DFT results

amorphous W36Si14N50 with one W atom replaced by Bi, mean value over the sites sampled by r²SCAN (remark: a learned potential made the glass) → Bader charge of Bi 0.81 e, V_Bader(Bi) 20.2 Å3, m_Bi 0 μB, d_NN of Bi 2.29 Å
hexagonal tantalum diboride (TaB2) (P6/mmm, No. 191), vacancy-mediated migration of Bi, substitutional on the Ta site, paired with V_Ta by r²SCAN → net Bader charge of the Bi atom in the transition state 1.09 e, local magnetic moment on Bi in the transition state 0.01 μB, relaxation volume at the saddle point 15.8 Å3, d_min(Bi-B) at the TS 2.38 Å, d_min(Bi-Ta) at the TS 2.99 Å
additional bismuth atom in the amorphous Cu50Ta50 matrix, largest interstitial voids as initial sites, relaxed, arithmetic mean over sites by r²SCAN (remark: a learned potential made the glass) → Bader partial charge of bismuth at the transition state of the lowest-activation-energy hop -0.29 e, Bader volume of Bi at the transition state of the easiest hop 21.8 Å3, μ(Bi) at the saddle point, lowest-barrier hop 0 μB, shortest interatomic distance to Bi at the saddle point of the minimum-barrier jump 2.49 Å